Simulation summary

When the Σ29 (423)[11-2] symmetric tilt grain boundary in fcc Rh is calculated with r2SCAN (remark: this method missed its lab check), the interfacial energy of the grain boundary is 1.354 J/m^2 and the areal excess volume is 0.28 Å.